Compound & Symmetry & Method & Remark & Result \\
\hline
Bi₂Sc₂Ba₂P & I4/mmm & r2SCAN+rVV10 & - & plasma frequency 2.03 eV; rms Fermi velocity ⟨v_F²⟩^(1/2) 2.32 ×10⁵ m/s; ρλ 33.5 ×10⁻¹⁶ Ω m²; minimum plasma frequency 1.29 eV; largest principal plasma frequency 2.31 eV; resistivity scaling figure of merit ρλ for the best axis 27.6 ×10⁻¹⁶ Ω m² \\
weberite-type CrNiNa₂F₇ & - & r2SCAN+U & - & N_V (300 K) 2.2e+21 cm^-3; energy offset ΔE to the next same-spin valence band 0.00 eV; absolute energy difference between the majority- and minority-spin VBMs 0.13 eV \\
Ca6PtTe2 & P-62m & r2SCAN+rVV10 & - & electronic DOS at the Fermi energy 0.41 per eV per atom \\
InZnPdTi & F4̄3m & r²SCAN & metallic, and in good metals electrons carry most of the heat & K/μ 5.11; longitudinal acoustic velocity 4.43 km s⁻¹; v_t 1.75 km s⁻¹; Debye velocity 1.98 km s⁻¹; Debye temperature 232 K; κ_L,min 0.68 W/(m K) \\
Ni2Mn3Fe(PO4)6 & P1 & HSE06 & - & calculated bandgap 2.1 eV \\
MnRb₂GeTe₄ & I4̄2m & r2SCAN+rVV10 shifted to the HSE06 gap & - & refractive index perpendicular to the c axis at 589 nm 2.88; refractive index along the c axis at 589 nm 3.51 \\
InHg₂Zr & P4/mmm & r²SCAN & - & magnitude of C_Q(In) 340 MHz; highest ν_NQR(In) 56.7 MHz \\
In₃Pd₂Ti₂Sc & Amm2 & r²SCAN & - & largest on-site spin moment (sphere-integrated) 0.63 μB; average spin splitting within 1 eV below the valence band maximum 0.088 eV; average spin splitting within 1 eV above the conduction band minimum 0.066 eV; max. current spin polarization P_max 10 % \\
TiCu₃O₄ & Pnnm & r2SCAN+U & - & shortest Cu–O bond length 1.84 angstrom; shortest Ti–O bond length 1.95 angstrom \\
PuPa₂Ca₃P₆ & C2/m & r²SCAN & - & average QTAIM atomic volume of Ca 13.9 Å3; average QTAIM atomic volume of Pa 20.5 Å3; average QTAIM atomic volume of Pu 21.1 Å3; average QTAIM atomic volume of P 30.7 Å3 \\
CaNpCl6 & C2/m & r2SCAN+rVV10 & - & net spin moment 0.0 μ_B/atom \\
CsRb2Tl3F6 & C2/m & r²SCAN & - & electron effective mass at 16° from [101̄] 0.40 m0; effective electron mass in the b direction 0.54 m0; electron effective mass at 26° from [101] 0.58 m0 \\
CsPuCl4 & P21/c & r2SCAN+U & - & shortest Pu–Cl bond length 2.66 angstrom; shortest Cs–Cl bond length 3.44 angstrom \\
Sc₂SiP & Cmcm & r²SCAN & - & elastic constant C44 45.8 GPa; elastic constant C55 105 GPa; elastic constant C66 60.3 GPa \\
TmNd₃Na₄S₈ & R3̄m & r²SCAN & - & mean atomic volume 24 Å³ per atom \\
Pd₂Rh₃V₃ & Immm & r²SCAN & - & calculated bandgap 0.0 eV \\